tetragonal CaN2 (1 0 0) in I4/mmm (8.9 Å film) was studied in r2SCAN+D4 (remark: doubtful: it includes the strain energy of another functional's geometry), where its specific surface energy equals 0.84 J/m^2.

A sheet of orthorhombic SnO in Pmn21 (4 layers) was studied in r2SCAN+rVV10, where its cleavage energy Ecl equals 0.38 J/m^2.